Q: What does ωB97M-V//PBE0-D3(BJ) give for the gas-phase reaction ZnMe(hfac) → ZnMe + hfac (hfac: hexafluoroacetylacetonato) (remark: not checked against measurements)?
A: The bond-breaking enthalpy at 298 K is 432.3 kJ mol⁻¹, the Gibbs free energy of reaction at 298 K and 1 bar is 379 kJ mol⁻¹, the Gibbs free energy of reaction at 500 K and 1 bar is 340 kJ mol⁻¹ and the Gibbs free energy of reaction at 700 K and 1 bar is 301 kJ mol⁻¹.

Q: What does r²SCAN+rVV10 give for P42/nmc tetragonal HfO2, Ni on 6.25% of cation sites, compensating O vacancies on 3.12% of O sites (fully relaxed, single Hf30Ni2O62 SQS) (remark: not checked against measurements; the tetragonal cell is distorted, and is tetragonal only on average)?
A: The calculated band gap (counting any defect levels) is 2.82 eV.

Task: estimate the scalar-relativistic CCSD(T) result for an isolated pair of neutral Kr and Sn atoms (lowest electronic state found, classical scattering by the repulsive part of the potential, by centre-of-mass energy) (remark: not checked against measurements).
Answer: diffusion cross-section Q⁽¹⁾ at E = 100 eV 5.26 Å², diffusion cross-section Q⁽¹⁾ at E = 300 eV 3.22 Å², diffusion cross-section Q⁽¹⁾ at E = 1000 eV 1.79 Å² and diffusion cross-section Q⁽¹⁾ at E = 3000 eV 0.933 Å²

Q: What does r²SCAN+rVV10 give for a free-standing HfO2 slab (parent phase: monoclinic P21/c, orientation: (111), cation layers: 5) (HCl uptake: 1 per 49 Å² per face) (remark: not checked against measurements; sensitive to the arrangement of H)?
A: The magnitude of the vacuum-level step across the film is 0.00 eV and the IE shift vs. bare film (from bulk E_v, avg. of both faces) is 0.77 eV.

Task: estimate the HSE06 + transition-state theory with a kT/h prefactor result for oxygen vacancy (V_O) close to the interface between amorphous HfO2 and amorphous InGa3Zn2O8 (1.7 Å into the amorphous InGa3Zn2O8 from interface 2, total charge +2, reaction: H in the O vacancy + H on a nearby anion → the vacancy + H2) (remark: one path at one site in one model; not checked against measurements).
Answer: decadic logarithm of the forward rate constant in 1/s, corrected for zero-point energy, at 125 °C 5.9, decadic logarithm of the forward rate constant in 1/s, corrected for zero-point energy, at 400 °C 9.0, log10 k_−1 (k_−1 in s⁻¹, reverse step, ZPE-corrected) at 125 °C 8.0 and log10 k_−1 (k_−1 in s⁻¹, reverse step, ZPE-corrected) at 400 °C 10.3

Q: What does transition-state theory on ωB97M-V//r²SCAN+rVV10 give for bis(ethylcyclopentadienyl)ruthenium adsorbed on a full inhibitor layer of butylphosphonic acid (bound by BuPO3H2 + OH* → PC4H10O3* + H2O; 0.7 per nm²) on SiOCH model surface of methylated a-SiO2 (2.8 Si-CH3/nm², 1.4 OH/nm²) (A = 1.45 nm², P = 10 Pa) (remark: not checked against measurements; one patch of a glass that a learned potential made; the slab may have a lower form; with estimated vibrations)?
A: The log10(θ) at adsorption-desorption equilibrium for the intact molecule, 250 °C, reactions ignored is -5.9.

Q: What does B2GP-PLYP-D3(BJ)//ωB97X-D3(BJ) give for the electron-induced dipolar dissociation of gaseous HCOOH into O⁻ and HOCH⁺ (parent molecule: formic acid) (remark: not checked against measurements)?
A: The thermochemical threshold at 0 K is 14.88 eV.

Task: estimate the r²SCAN+rVV10 result for clean RuAl(110) with adsorbed CO2 (1.00 intact molecules per nm²).
Answer: shortest bond from adsorbate O to surface Ru 2.18 angstrom, shortest bond from adsorbate C to surface Ru 2.03 angstrom and largest change in C-O bond length on adsorption 0.085 angstrom

Task: estimate the scalar-relativistic r²SCAN result for a two-atom system of uncharged Si and In in free space (lowest-energy electronic solution found).
Answer: energy of the highest occupied orbital at an internuclear distance of 0.6 Å -1.87 eV, energy of the highest occupied orbital at an internuclear distance of 0.7 Å -5.08 eV, energy of the highest occupied orbital at an internuclear distance of 0.8 Å -7.02 eV, energy of the highest occupied orbital at an internuclear distance of 0.9 Å -6.39 eV, energy of the highest occupied orbital at an internuclear distance of 1 Å -6.29 eV and energy of the highest occupied orbital at an internuclear distance of 1.1 Å -6.03 eV

Q: What does LAK on r²SCAN geometries give for an O atom (bonded to 4 In; 3.83 Å from the defect) at interstitial H (charge -1; as a hydroxyl; nearest metals Ga at 2.6 Å, Zn at 2.6 Å, Zn at 2.7 Å, In at 3.0 Å and Ga at 3.2 Å) in amorphous InGaZnO4 (remark: such values missed their lab check; a learned potential made the glass; it may ionize in a larger cell; metals trap two of the electrons, and in HSE06 such forms are almost never as stable as charge +1; includes a lasting rearrangement of the glass)?
A: The ¹⁷O C_Q is -1.65 MHz.

Q: What does RPBE//rev-vdW-DF2 give for CH3CH2C(ads) → CH3CHC(ads) + H(ads) on the Mo(321) surface (remark: not checked against measurements)?
A: The reaction energy with each species adsorbed separately is -0.38 eV.

Q: What does HSE06 on r²SCAN geometries give for 3C-SiC (space group F-43m) doped with 1.5×10²¹ cm⁻³ In occupying 3.12% of the C sites (neutral dopants in a periodic supercell, undoped r2SCAN lattice parameters, without SOC) (remark: not checked against measurements)?
A: The calculated mean energy of the second-lowest minority-spin In p level in the gap (above the valence band edge) is 2.24 eV, the calculated bottom of the second-lowest minority-spin In p level in the gap (above the valence band edge) is 2.24 eV, the calculated top of the second-lowest minority-spin In p level in the gap (above the valence band edge) is 2.24 eV, the filling of the second-lowest minority-spin In p level in the gap is 50 % and the share on In of the second-lowest minority-spin In p level in the gap is 31 %.

Q: What does RPBE ΔSCF on r²SCAN+rVV10 geometries give for a surface Rh atom (bonded to 9 Rh, and to Ta of the adsorbate; 0.1 Å below the adsorbate-free surface's top heavy atom) beside intact adsorbed TaCl5 on adsorbate-free Rh(111) (surface coverage 1.01 nm⁻²) (remark: its lab check passed, but had no case like this)?
A: The Rh 3d5/2 XPS peak position on a Fermi-referenced binding-energy scale calibrated with one measured line is 306.99 eV and the Rh 3d5/2 CLS relative to the substrate component is -0.23 eV.

Q: What does r²SCAN+rVV10 give for Pca2₁ Hf0.5Zr0.5O2 with 18.8% Tm on cation sites, compensated by vacancies on 4.69% of O sites (fully relaxed, single Hf13Zr13Tm6O61 SQS) (remark: the polar phase is strongly distorted)?
A: The one third of the trace of the static dielectric tensor at fixed strain is 24.3, the long-axis (a) static dielectric constant, strain-clamped is 20.9, the static dielectric constant along b at fixed strain is 24.1 and the static dielectric constant parallel to the polarization axis c at constant strain is 28.0.

Task: estimate the r²SCAN+rVV10 result for single iron adatom on suspended monolayer MoSe2 (1H polytype) without defects (adsorption configuration, supercell of 81 atoms excluding the adatom).
Answer: highest occupied molecular orbital (HOMO) energy with respect to the vacuum on the atom's side of the sheet -4.65 eV and E_LUMO vs. vacuum level on the side with the atom -3.84 eV

Q: What does B2GP-PLYP-D3(BJ)//ωB97X-D3(BJ) give for the gas-phase dissociative ionization e⁻ + MoOCl(NMe2) → MoO(NMe2)⁺ + Cl + 2 e⁻ (remark: not checked against measurements; a ground state's spin is unsure)?
A: The thermochemical threshold at 0 K is 11.56 eV.

Task: estimate the optB88-vdW//r²SCAN+rVV10 result for HfCl4 adsorbed on a full inhibitor layer of aniline (bound by aniline → C6H6N* + H*; 2.7 per nm²) on bare NiSi(010) slab cut from the Pnma cell with b as its shortest edge (1.13 nm² of surface per supercell) (remark: not checked against measurements; the slab has a lower form).
Answer: adsorption energy for molecular (undissociated) adsorption, negative if favourable -1.19 eV

Q: What does hybrid DFT (HSE06) give for Ni substituting for Si in disilicon dinitride oxide [Cmc2_1] (charge-state-specific ground-state geometry) (remark: the spin is unsure; not checked against measurements)?
A: The E(0/-) - E_VBM is 1.09 eV, the pressure coefficient of the (0/-1) transition level relative to the valence band maximum is 13 meV/GPa and the pressure coefficient of the (0/-1) transition level relative to the conduction band, as depth below the CBM is 45 meV/GPa.

Q: What does DD-RSH-CAM give for interstitial N in ZrO2 [Pca21]?
A: The nearest-neighbour distance d_NN of N (neighbour: O), charge +3 is 1.38 angstrom, the nearest-neighbour distance d_NN of N (neighbour: O), charge +1 is 1.38 angstrom, the nearest-neighbour distance d_NN of N (neighbour: O), charge 0 is 1.31 angstrom, the nearest-neighbour distance d_NN of N (neighbour: O), charge -1 is 1.43 angstrom and the nearest-neighbour distance d_NN of N (neighbour: Zr), charge -3 is 2.04 angstrom.

Task: estimate the r²SCAN ΔSCF on HSE06 geometries result for an Al atom (bonded to 2 N at 1.79 to 1.85 Å and 3 O at 1.82 to 1.99 Å; 1.3 Å into the amorphous Al2O3 from the interface) in a stack of amorphous Al2O3/amorphous Si3N4 heterostructure (remark: atoms' shifts narrowly missed their lab check; one small model of the interface; the frozen core made Al's shifts 12% off in test molecules).
Answer: Al 2p binding energy shift relative to the average inside the amorphous Al2O3 -0.86 eV

Task: estimate the ωB97X-D3(BJ) result for gaseous BCl2(NH3)⁻ (singlet, in loosely held pieces, anion of: amminedichloroboron).
Answer: ZPVE 1.071 eV, lowest harmonic frequency 41 cm-1 and max. harmonic vib. freq. 3591 cm-1

Q: What does HSE06+rVV10 on r²SCAN+rVV10 geometries give for Ti (single atom) / free-standing pristine 1L 1T-TiS2 (remark: not checked against measurements)?
A: The permeation barrier across the sheet, referenced to the landing site is 1.58 eV.

Task: estimate the HSE06 on r²SCAN geometries result for slip by 1/2[1-10] on (111) in PbSe [Fm-3m] (remark: not checked against measurements; the crystal is soft or unstable, so it depends on the cell's height).
Answer: unstable stacking fault energy γ_usf with relaxation only normal to the slip plane 460 mJ/m²

Q: What does r²SCAN+rVV10 give for wurtzite Zn0.67Mg0.33O with Zr on 4.17% of the cation sites and compensating vacancies on 4.17% of the cation sites (stress-free, one quasi-random Zn28Mg16Zr2O48 cell, single domain) (remark: not checked against measurements)?
A: The piezoelectric modulus e33 is 1.79 C m⁻², the piezoelectric modulus e31 is -0.50 C m⁻², the piezoelectric modulus e15 is -0.38 C m⁻² and the effective e31 of a clamped film is -2.01 C m⁻².

Q: What does hybrid DFT (HSE06) give for the vacancy-vacancy pair (Vac(Ga)–Vac(N)) in wurtzite gallium mononitride [P6_3mc] (charge +2, spin 1, about Cs symmetry, nucleus: N with 3 Ga at 1.87 to 1.89 Å, 3.39 Å from the atom with the most spin)?
A: The ¹⁴N isotropic hyperfine coupling constant is 10.9 MHz, the dipolar hyperfine coupling T of ¹⁴N (A∥ = A_iso + 2T) is 3.46 MHz, the quadrupolar coupling constant C_Q for nitrogen-14 is -0.77 MHz, the quadrupolar asymmetry parameter η_Q is 0.23, the Voronoi spin population of the atom is 0.142 electrons and the PAW-sphere s spin population of the atom is 0.009 electrons.

Task: estimate the HSE06 on r²SCAN+rVV10 geometries result for the 180° domain wall on (110) in polar orthorhombic (Pca21) Hf0.75Zr0.25O2 (a twin that exchanges a and b, by the operation (b,a,-c), cations ordered with one Zr in each 12-atom cell) (remark: not checked against measurements).
Answer: domain-wall energy 495.8 mJ/m² and rigid-wall hopping barrier for one step, O staying in its cation tetrahedron 90.7 mJ/m²

Q: What does hybrid DFT (HSE06) give for Gd on C's site in 4H-SiC [P63mc] (on the 2a site with 4 Si neighbours at a mean 1.89 Å) (remark: the host's gap may be too narrow; not checked against measurements; 4f levels left out)?
A: The E(+/-) - E_VBM is 2.55 eV and the E_CBM - E(+/-) is 0.59 eV.

Q: What does r²SCAN+rVV10 give for (cyclopentadienyl)tris(dimethylamido)hafnium adsorbed on a full inhibitor layer of butanal (bound by butanal → C4H7O* + ½ H2; 3.8 per nm²), less one molecule per cell, on clean ruthenium (0001) surface (1.57 nm² of surface per supercell) (remark: not checked against measurements; the inhibitors move aside, over an unknown barrier)?
A: The adsorption energy for molecular (undissociated) adsorption, negative if favourable is -0.96 eV.

Task: estimate the optB88-vdW//rev-vdW-DF2 result for the reaction Zn(N(CH3)2)(C2H5)* → Zn(N(CH3)2)* + C2H5* on W(110) (remark: the same calculation in rev-vdW-DF2 missed its lab check).
Answer: E_TS − E_IS, with the adsorbed reactant as initial state 0.38 eV and E_TS relative to the gas-phase reactant -2.44 eV

Task: estimate the PBEsol on HSE06 geometries result for the vacancy-vacancy pair (Vac(O)–Vac(O)) in hexagonal lanthanum sesquioxide [P-3m1] (charge -2, spin 1, on the O site with 6 La at a mean 2.73 Å and the O site with 4 La at a mean 2.39 Å, about Cs symmetry, nucleus: La with 7 O at 2.35 to 2.80 Å, 5.36 Å from the atom with the most spin, mean of 2 alike) (remark: hardly checked against measurements for such a metal; the orbital term is left out, and may be large; the isotropic part lacks core polarization).
Answer: ¹³⁹La isotropic hyperfine coupling constant -5.34 MHz and b(¹³⁹La) (A∥ = a_iso + 2b) 0.98 MHz

Task: estimate the r²SCAN+rVV10 result for perovskite CaZrO3 (stress-free, space group Pnma) (remark: not checked against measurements).
Answer: effective CN of Zr atoms 6, maximum zirconium offset with respect to its site in the ideal structure 0.00 angstrom and maximum oxygen offset with respect to its site in the ideal structure 0.65 angstrom

Task: estimate the transition-state theory on r²SCAN+rVV10 result for the reaction [C6H6N]* + WCl5 → Cl* + [C6H6N]WCl4 at a full inhibitor layer of aniline (bound by aniline → C6H6N* + ½ H2; 4.5 per nm²) on pristine TiN(100) (A = 1.78 nm², P = 10 Pa) (remark: not checked against measurements; an inhibitor lifts off the surface, over an unknown barrier; from a constrained structure, not a true saddle; in the adsorbed product the ligand only bridges to the surface; its electronic state is in doubt; the adsorbed precursor is ionized, so this holds only at about one per cell; the separated products may be too high; with estimated vibrations).
Answer: log10(r_net / s⁻¹) per site at 250 °C, competing reactions neglected 4.1, log10(r_net / s⁻¹) per site at 400 °C, competing reactions neglected 4.0 and log10(r_net / s⁻¹) per site at 550 °C, competing reactions neglected 4.0